First-principles data

formula  space group  theory  result
YPdSi3  P2/m  r²SCAN  interband ε2 (3 eV) 16; interband ε2 (5 eV) 9.7
Pd3Au2Al  Cmmm  r²SCAN  nearest neighbours (Pd–Al) 2.61 Å; nearest neighbours (Pd–Au) 2.69 Å
VWPd$_6$  P-6m2  r²SCAN  nearest neighbours (Pd–Pd) 2.68 Å; nearest neighbours (V–Pd) 2.74 Å; nearest neighbours (W–Pd) 2.74 Å
Hf$_3$Zr$_3$FeAl$_2$  P-62m  r²SCAN  net moment 0.00 μB/atom
SrLaSn$_6$  R-3m  r²SCAN  electrons per atom (filled shells, La 5d) 2.3; band centre from the Fermi level (filled shells, La 5d) -2.73 eV; electrons per atom (filled shells, La 4f) 0.2; band centre from the Fermi level (filled shells, La 4f) -1.21 eV; electrons per atom (filled shells, Sn 5s) 1.6; band centre from the Fermi level (filled shells, Sn 5s) -6.93 eV
CeZn$_5$  P6/mmm  r²SCAN  states at the Fermi level per eV per atom of its element (Ce 5d) 0.77; states at the Fermi level per eV per atom of its element (Ce 4f) 0.64; states at the Fermi level per eV per atom of its element (Zn 3d) 0.007
Cs$_2$YScSe$_4$  P-3m1  r²SCAN+rVV10  electron density of states mass 1.6 m_e; effective density of conduction states at 300 K 5e+19 per cm³; distance to the next conduction band 0.25 eV; hole mass 0.87 m_e; hole density of states mass 2.6 m_e; effective density of valence states at 300 K 1e+20 per cm³
C$_8$H$_{16}$Br$_2$CuN$_8$O$_2$  P2$_1$/c  r²SCAN+rVV10  volume 10.3 Å³/atom
LaCo$_6$Zn$_6$  Immm  r²SCAN  net moment 0.65 μB/atom
C10H8O4N6  P-1  HSE  computed least direct gap 3.71 eV; computed band gap with spin-orbit coupling 3.71 eV
Sr$_{10}$N$_5$Br$_4$Cl  R-3m  r²SCAN  hole mass (in the ab plane) 11 m_e
K$_2$Ga$_2$As$_2$O$_7$  Imm2  r²SCAN  mean electron mass 1.80 m_e